Simulation summary

aluminum nitride, +4.5% isotropic strain within the (0001) plane by PET-OMAD-S (machine-learned potential) -> energy relative to the unstrained cell 51.10 meV/atom, mean in-plane stress, positive in tension 15.88 GPa
NiAs-type IrSn (P63/mmc), +1.6% biaxial strain in the (0001) plane, other dimensions held by PET-OMat-S (machine-learned potential) -> energy relative to the unstrained cell 9.227 meV/atom, mean in-plane stress, positive in tension 4.443 GPa
cubic zinc sulfide, -3% isotropic strain within the (001) plane by PET-OMat-S (machine-learned potential) -> energy relative to the unstrained cell 10.96 meV/atom, mean in-plane stress, positive in tension -2.973 GPa
fcc Ca (Fm-3m), +2% biaxial strain in the (111) plane, other dimensions held by PET-OMat-S (machine-learned potential) -> energy relative to the unstrained cell 4.350 meV/atom, mean in-plane stress, positive in tension 0.790 GPa
C54 titanium disilicide, -1.5% strain applied along the [010] axis by MACE-MPA-0 (machine-learned potential) -> energy relative to the unstrained cell 2.361 meV/atom, uniaxial stress, positive in tension -3.617 GPa
AlB3N4 (P-4m2), -2.25% biaxial strain in the (100) plane, other dimensions held by GGA-PBEsol -> energy relative to the unstrained cell 20.07 meV/atom, mean in-plane stress, positive in tension -21.49 GPa
rhombohedral aluminum carbide (R-3m), uniaxial ε_[0001] = +2.4%, ε_⊥ = 0 by GGA-PBEsol -> energy relative to the unstrained cell 7.037 meV/atom, uniaxial stress, positive in tension 8.171 GPa
β-cristobalite SiO2 (I-42d), -1.5% biaxial strain in the (110) plane by BKS (force field) -> energy relative to the unstrained cell 1.809 meV/atom, mean in-plane stress, positive in tension -1.017 GPa